First-principles data

Ga2AlInO6 [R3]; DFT (PBE) (remark: doubtful: it includes the strain energy of another functional's geometry); mixing energy relative to GaAlO3 and GaInO3 in the R32 structure: 3.944 meV atom⁻¹